LaMo11Ir4 [P1], middle pair
functional: r²SCAN+SOC
remark: doubtful: it includes the strain energy of another functional's geometry
energy of the pair relative to the two isolated defects: -1.353 eV

Zr2Co3Al [P63/mmc]
functional: r2SCAN
heat of formation: -0.35 eV atom⁻¹

Cs₂InBiI₆ [R-3], Sb(Bi), substitution level 1/4
functional: r²SCAN+rVV10+SOC
remark: doubtful: it includes the strain energy of another functional's geometry
ΔE_sub: 0.30 eV

BaRhAl₆ [P4/mmm], neutral V(Al) (next to 3 Al and 2 Rh), 32-atom host supercell, chemical potentials taken from the elemental phases
functional: HSE06
remark: doubtful: it includes the strain energy of another functional's geometry
formation energy: 2.56 eV

PbSnS₂ [P2₁/c], ultrathin sheet, 3 layers thick
functional: HISS
calculated energy band gap: 1.93 eV
experiment: bulk PbSnS2 (Pnma): optical gap 1.05 eV

KNaGdTaO5 [P4/nmm]
functional: HSE06
calculated largest E_g near the Fermi energy: 4.847 eV
calculated ε(lowest unoccupied) − ε(highest occupied): 4.847 eV
maximum local spin moment: 6.958 μB

V6Mo2Mn [C2/m], (001) surface, 18.9 Å film
functional: LDA
density of states N(E) averaged over approximately E_F ± 0.2 eV: 1.048 states/eV per atom

ordered MgBr₀.₅I₁.₅ [Pm], ultrathin sheet, 2 layers thick
functional: HSEsol
calculated min. direct gap: 4.545 eV
orientationally averaged effective hole mass (harmonic average): 0.485 mₑ

PuRh₃(111) surface [Pm-3m], film thickness 9.1 Å
functional: LDA
surface energy per unit area: 2.26 J m-2

BaPdZnAl(11-20) surface [R3m], film thickness 4.4 Å
functional: HSE06
calculated energy band gap: 0.00 eV

Tl₂TiCl₂Br₄(110) surface [C2/m], film thickness 11.5 Å
functional: PET-MAD-S 1.6 (machine-learned potential)
surface energy per unit area: 0.06 J m-2

LuAgSn [P31m]
functional: BEEF-vdW
density of states N(E) averaged over approximately E_F ± 0.4 eV: 0.199 states/eV per atom

ordered Rb₀.₅K₀.₅PtO₂ [Amm2]
functional: r²SCAN+rVV10
density of states N(E) averaged over approximately E_F ± 0.2 eV: 0.572 states/eV per atom

La₄Rh₃ [I-43d], neutral V(La), 28-atom supercell, La-rich conditions
functional: r2SCAN
formation energy: 2.85 eV

Sc₃CuAl₂(101) surface [P4/mmm], film thickness 15.3 Å
functional: HISS
remark: doubtful: it includes the strain energy of another functional's geometry
surface energy per unit area: 1.65 J m-2

V₁₂Ga₃Sn [Pmmm], neutral vanadium-on-Ga antisite (site 1 of 2), 32-atom host supercell, chemical potentials taken from the elemental phases
functional: HSE06
remark: doubtful: it includes the strain energy of another functional's geometry
formation energy: 0.44 eV

zircon-type HfSiO₄(110) surface, film thickness 9.3 Å
functional: LDA
remark: doubtful: it includes the strain energy of another functional's geometry
surface energy per unit area: 1.65 J m-2

GaAl₅P₂As₄ [P3m1], neutral Al(P) (next to 4 Al), supercell size: 48 atoms
functional: HSE06
remark: doubtful
net spin magnetic moment per cell: 2 μB
calculated largest E_g near the Fermi energy: 0.415 eV

ordered ZnS₀.₂Se₀.₆Te₀.₂ [R3m], Br(S), substitution level 1/4
functional: r2SCAN
unit-cell edge length a: 4.079 Å
lattice constant c: 49.51 Å
doped-site bond distance d_avg, averaged over the 4 nearest neighbours: 2.729 Å
ΔV_atom/V_atom: 2.461 %

Ti₄Cu₂O [Fd-3m], Li(Cu), substitution level 1/8
functional: PBEsol
density of states N(E) averaged over approximately E_F ± 0.4 eV: 0.882 states/eV per atom
spin polarisation near the Fermi level: -3.37 %
net spin magnetic moment per cell: 2.013 μB
maximum local spin moment: 0.127 μB

Sc₂RuIn(110) surface [P4/mmm], film thickness 6.9 Å
functional: PBEsol
density of states N(E) averaged over approximately E_F ± 0.2 eV: 0.906 states/eV per atom

TaNbInC [P-6m2], (11-20) surface, 6.3 Å film
functional: HSE06
calculated energy band gap: 0.00 eV

MgZrAl [P-62m], Zn(Al) (next to 2 Al, 3 Mg and 6 Zr), substitution level 1/9
functional: r2SCAN
unit-cell edge length a: 7.870 Å
lattice constant c: 3.322 Å
doped-site bond distance d_avg, averaged over the 11 nearest neighbours: 2.983 Å
ΔV_atom/V_atom: -0.395 %

Ba₂MgP₂(100) surface [Cmc2₁], film thickness 8.9 Å
functional: HSE06
surface energy per unit area: 0.82 J m-2